DFT results

When the recoil ejection of H from the surface of Si(110), with one H on each top Si atom (kick along the outward normal to the H atom, which has 1 H-Si bond to the surface and is outermost, 1.25 nm² cell at 0 K) is calculated with r2SCAN+rVV10 on r2SCAN geometries (remark: the same calculation in r2SCAN missed its lab check on differences between elements' cohesive energies), the frozen-atom removal energy (to take neutral H far away with every atom frozen) is 3.50 eV.